Calculated properties

PBEsol gives a neutral K vacancy defect in KRuO3 in R-3, #148 (70-atom cell, from the pure elements) a formation enthalpy of 2.46 eV.